Calculated properties

With DFT (r2SCAN), we obtain for NaSbS2 (P2/c) a theoretical density of 3.64 g cm⁻³ and a cohesive energy (E<sub>coh</sub>) of 3.13 eV/atom. In experiments on NaSbS2 (β, NaCl type, high-temperature modification, Fm-3m), the density is 3.54 g/cm³ (directly measured, not X-ray density).
With r²SCAN+rVV10, we obtain for monoclinic RbNaZrSe<sub>3</sub> (C2/c, monoclinic) a theoretical density of 4.01 g cm⁻³, an E<sub>hull</sub> (compound itself excluded from the hull) of 34 meV per atom and a cohesive energy (E<sub>coh</sub>) of 4.21 eV/atom.
Calculations on trigonal Li<sub>5</sub>Al<sub>6</sub>H<sub>4</sub> (P-3m1, trigonal) with r²SCAN+rVV10 yield a theoretical density of 1.89 g cm⁻³, an E<sub>hull</sub> (compound itself excluded from the hull) of 34 meV per atom, a cohesive energy (E<sub>coh</sub>) of 2.91 eV/atom and a D(E<sub>F</sub>) of 0.18 per eV per atom.
With DFT (r2SCAN), we obtain for TlZnMoO4(OH) (P212121) a theoretical density of 5.93 g cm⁻³, an E<sub>hull</sub> (compound itself excluded from the hull) of -10 meV per atom and a cohesive energy (E<sub>coh</sub>) of 4.54 eV/atom.
With DFT (PBEsol), we obtain for cubic NaSrHg<sub>2</sub> (Fm-3m, cubic) a theoretical density of 7.74 g cm⁻³ and a D(E<sub>F</sub>) of 0.84 per eV per atom.
With r²SCAN+U, we obtain for Ni3FeO4 (Fmmm) a theoretical density of 6.52 g cm⁻³ and an E<sub>hull</sub> (compound itself excluded from the hull) of 47 meV per atom.
With r²SCAN+rVV10, we obtain for Ca3Au2Zn2P4 (P-3m1) a theoretical density of 5.82 g cm⁻³, an E<sub>hull</sub> (compound itself excluded from the hull) of 22 meV per atom, a cohesive energy (E<sub>coh</sub>) of 3.80 eV/atom and a D(E<sub>F</sub>) of 0.07 per eV per atom.
Calculations on 1T-PdSe<sub>2</sub> (P-3m1, trigonal) with DFT (PBEsol) yield a theoretical density of 7.63 g cm⁻³ and a D(E<sub>F</sub>) of 0.43 per eV per atom. Measurements on PdSe2 (distorted pyrite-type orthorhombic, Pbca) find a density of 6.77 g/cm³.
Calculations on cubic K<sub>2</sub>PdPb (Fm-3m, cubic) with DFT (r2SCAN) yield a theoretical density of 5.12 g cm⁻³, an E<sub>hull</sub> (compound itself excluded from the hull) of 505 meV per atom and a D(E<sub>F</sub>) of 1.07 per eV per atom.
With DFT (r2SCAN), we obtain for cubic ZnIn<sub>2</sub>S<sub>4</sub> (Fd-3m, cubic) a theoretical density of 4.67 g cm⁻³, an E<sub>hull</sub> (compound itself excluded from the hull) of 0 meV per atom and a cohesive energy (E<sub>coh</sub>) of 3.41 eV/atom. Measurements on ZnIn2S4 (Fd-3m) find a density of 4.74 g/cm³ (spinel, prepared at 40 kbar and 670 K, quenched).
With r²SCAN+rVV10, we obtain for CaAu3P2 (P63/mmc) a theoretical density of 8.94 g cm⁻³, an E<sub>hull</sub> (compound itself excluded from the hull) of 61 meV per atom, a cohesive energy (E<sub>coh</sub>) of 3.94 eV/atom and a D(E<sub>F</sub>) of 0.18 per eV per atom.
Calculations on B1 LuS with DFT (r2SCAN) yield a theoretical density of 8.92 g cm⁻³, an E<sub>hull</sub> (compound itself excluded from the hull) of -16 meV per atom, a cohesive energy (E<sub>coh</sub>) of 5.71 eV/atom and a D(E<sub>F</sub>) of 0.41 per eV per atom.
With DFT (PBEsol), we obtain for tetragonal TlPaO<sub>4</sub> (P4/nbm, tetragonal) a theoretical density of 10.51 g cm⁻³.
With r²SCAN+rVV10, we obtain for Li3LaS2I2 (R-3m) a theoretical density of 4.04 g cm⁻³ and a cohesive energy (E<sub>coh</sub>) of 3.99 eV/atom.
With DFT (PBEsol), we obtain for KNaMgTiO4 (I-4) a theoretical density of 2.83 g cm⁻³.
With DFT (r2SCAN), we obtain for Li3As (P63/mmc) a theoretical density of 2.49 g cm⁻³, an E<sub>hull</sub> (compound itself excluded from the hull) of -115 meV per atom and a cohesive energy (E<sub>coh</sub>) of 2.72 eV/atom. In experiments on Li3As (P63/mmc), the density is 2.45 g/cm³ (X-ray density).
With r²SCAN+rVV10, we obtain for orthorhombic KCuZrSe<sub>3</sub> (Cmcm, orthorhombic) a theoretical density of 5.03 g cm⁻³ and a cohesive energy (E<sub>coh</sub>) of 4.51 eV/atom.
With r²SCAN+rVV10, we obtain for cubic ordered Rb<sub>0.5</sub>K<sub>0.5</sub>Br (Fm-3m, cubic) a theoretical density of 3.66 g cm⁻³, an E<sub>hull</sub> (compound itself excluded from the hull) of 23 meV per atom and a cohesive energy (E<sub>coh</sub>) of 3.14 eV/atom.
Calculations on tetragonal SrPtSi (I4<sub>1</sub>md, tetragonal) with DFT (r2SCAN) yield a theoretical density of 7.59 g cm⁻³, a cohesive energy (E<sub>coh</sub>) of 5.02 eV/atom and a D(E<sub>F</sub>) of 0.397 per eV per atom.
Calculations on hexagonal ScBeSi (P6<sub>3</sub>/mmc, hexagonal) with DFT (r2SCAN) yield a theoretical density of 3.01 g cm⁻³, an E<sub>hull</sub> (compound itself excluded from the hull) of -24 meV per atom, a cohesive energy (E<sub>coh</sub>) of 4.79 eV/atom and a D(E<sub>F</sub>) of 0.41 per eV per atom.
With r²SCAN+rVV10, we obtain for trigonal Na<sub>10</sub>Ba<sub>2</sub>O<sub>7</sub> (P-3m1, trigonal) a theoretical density of 3.54 g cm⁻³, an E<sub>hull</sub> (compound itself excluded from the hull) of 2 meV per atom and a cohesive energy (E<sub>coh</sub>) of 3.57 eV/atom.
With DFT (r2SCAN), we obtain for trigonal LaAlSn (P3m1, trigonal) a theoretical density of 5.79 g cm⁻³, a cohesive energy (E<sub>coh</sub>) of 4.28 eV/atom and a D(E<sub>F</sub>) of 0.091 per eV per atom.
Calculations on cubic ScCuSn (F-43m, cubic) with DFT (r2SCAN) yield a theoretical density of 6.34 g cm⁻³, an E<sub>hull</sub> (compound itself excluded from the hull) of -134 meV per atom, a cohesive energy (E<sub>coh</sub>) of 4.32 eV/atom and a D(E<sub>F</sub>) of 0.15 per eV per atom.
With r²SCAN+rVV10, we obtain for tetragonal ZnAl<sub>2</sub>GeN<sub>4</sub> (I-42m, tetragonal) a theoretical density of 4.77 g cm⁻³, an E<sub>hull</sub> (compound itself excluded from the hull) of 11 meV per atom and a cohesive energy (E<sub>coh</sub>) of 5.08 eV/atom.